| crystal | case | method | remark | log10 of the reactive sticking probability at 300 °C, assuming no blocking by the layer |
|---|---|---|---|---|
| dissociation of adsorbed BH₃ into adsorbed BH₂ and H on F-precovered Mo(110) (7.1 F atoms per nm²) | 1.12 nm² cell | harmonic transition-state theory on optB88-vdW//rev-vdW-DF2 | the same calculation in rev-vdW-DF2 missed its lab check on clean surfaces' barriers; the layer rearranges into a higher form than its reference, and a lower one may exist; any barrier to entering the layer is left out | 0.0 |